Ag2 O4 Si1 Zn1 [Pc] by HSE06 => theoretical largest E_g near the Fermi energy 2.238 eV, theoretical energy gap between occupied and unoccupied states 2.238 eV